## rock-salt TiN (space group Fm-3m), O substituting for N, 1 in 16
MACE-MPA-0 (machine-learned potential) results
substitution energy: -1.69 eV

## C15 CaIr2 (space group Fd-3m, no. 227), Pt dopant on an Ir site (Pt_{Ir}), 1-in-16 replacement
PET-OMat-S (machine-learned potential) results
substitution energy: -0.74 eV

## Ge9Si (space group I-4m2), Al substituting for Ge (site 2 of 5), 1 in 27
DFT (LDA) results
remark: doubtful: it includes the strain energy of another functional's geometry
substitution energy: 0.35 eV

## Al4HfZrC5 (space group Cm, no. 8), N dopant on a C site (N_{C}) (site 5 of 5), 1-in-15 replacement
rev-vdW-DF2 results
remark: doubtful: it includes the strain energy of another functional's geometry
substitution energy: -2.25 eV

## Mn2IrCoGe2 (space group P-6m2, no. 187), Ru dopant on an Ir site (Ru_{Ir}), 1-in-6 replacement
PET-OMat-S (machine-learned potential) results
substitution energy: 0.21 eV

## gallium(III) phosphide, Se dopant on a P site (Se_{P}), 1-in-16 replacement
BLYP results
remark: doubtful: it includes the strain energy of another functional's geometry
substitution energy: 0.90 eV

## Ge5HfN8 (space group Pm, no. 6), S dopant on a N site (S_{N}) (site 1 of 8), 1-in-16 replacement
SevenNet-l3i5 (machine-learned potential) results
substitution energy: 0.85 eV

## hafnium ditelluride (space group P-3m1, no. 164), Ti dopant on a Hf site (Ti_{Hf}), 1-in-9 replacement
PET-OMAD-S (machine-learned potential) results
remark: doubtful: it includes the strain energy of another functional's geometry
substitution energy: 0.45 eV

## Ga2AlAs3 (space group Imm2), Fe substituting for Ga, 1 in 10
DFT-PBEsol results
substitution energy: 2.02 eV

## MgH2O2, Li substituting for Mg in a sheet, 1 in 7
WC results
remark: doubtful: it includes the strain energy of another functional's geometry
substitution energy: 4.37 eV

## MnHg2S3 (space group I-4m2, no. 119), Bi dopant on a Hg site (Bi_{Hg}), 1-in-8 replacement
SevenNet-0 (machine-learned potential) results
substitution energy: 0.07 eV

## cubic strontium chloride, Br dopant on a Cl site (Br_{Cl}), 1-in-16 replacement
DFT-PBEsol results
remark: doubtful: it includes the strain energy of another functional's geometry
substitution energy: 0.50 eV

## TiMoSi2 (space group Pmm2, no. 25), Zn dopant on a Si site (Zn_{Si}) (next to 2 Mo, 6 Si and 4 Ti), 1-in-16 replacement
DFT (LDA) results
substitution energy: 1.03 eV

## WMo3N4 (space group P-3m1, no. 164), Nb dopant on a W site (Nb_{W}), 1-in-4 replacement
TPSS results
remark: doubtful: it includes the strain energy of another functional's geometry
substitution energy: -1.66 eV

## HfPN3 (space group Amm2, no. 38), Si dopant on a P site (Si_{P}), 1-in-6 replacement
WC results
remark: doubtful: it includes the strain energy of another functional's geometry
substitution energy: -0.57 eV

## MgHgSe2 (space group R3m, no. 160), Br dopant on a Se site (Br_{Se}) (next to 1 Hg and 3 Mg), 1-in-14 replacement
DFT (LDA) results
remark: doubtful: it includes the strain energy of another functional's geometry
substitution energy: -0.06 eV

## Ge2Si4C (space group Cm, no. 8), Mg dopant on a Si site (Mg_{Si}) (site 1 of 8), 1-in-16 replacement
DFT-PBE results
remark: doubtful: it includes the strain energy of another functional's geometry
substitution energy: 1.78 eV

## InGa2AlP4 (space group P-4m2, no. 115), N dopant on a P site (N_{P}) (next to 2 Al and 2 Ga), 1-in-16 replacement
DFT-PBEsol results
substitution energy: 0.26 eV

## Hf3InN4 (space group Pm-3m, no. 221), Zr dopant on a Hf site (Zr_{Hf}), 1-in-24 replacement
DFT-PBE results
remark: doubtful: it includes the strain energy of another functional's geometry
substitution energy: -0.11 eV

## Hf5NbC6 (space group P-3m1, no. 164), W dopant on a Nb site (W_{Nb}), 1-in-4 replacement
DFT-PBEsol results
substitution energy: 1.31 eV

## Hf3C2N (space group I4/mmm, no. 139), Nb dopant on a Hf site (Nb_{Hf}) (next to 2 C and 4 N), 1-in-15 replacement
revTPSS results
remark: doubtful: it includes the strain energy of another functional's geometry
substitution energy: 1.56 eV

## W3MoO12 (space group P4, no. 75), Nb dopant on a W site (Nb_{W}) (site 3 of 3), 1-in-6 replacement
DFT-PBE results
remark: doubtful
substitution energy: -0.04 eV

## Sb4SeSTe4 (space group P1, no. 1), As dopant on a Te site (As_{Te}) (site 1 of 4), 1-in-12 replacement
MACE-MPA-0 (machine-learned potential) results
substitution energy: 0.52 eV

## TaMoS4 (space group P-6m2, no. 187), Br dopant on a S site (Br_{S}) (next to 3 Mo), 1-in-16 replacement
r2SCAN+rVV10 results
remark: doubtful: it includes the strain energy of another functional's geometry
substitution energy: 0.88 eV